monoclinic Cs<sub>2</sub>BiSbN<sub>2</sub> (space group Cm) was studied in LDA (remark: doubtful: it includes the strain energy of another functional's geometry), where its ΔE<sub>mix</sub> vs. C2/m CsBiN and C2/m CsSbN equals -0.353 meV/atom.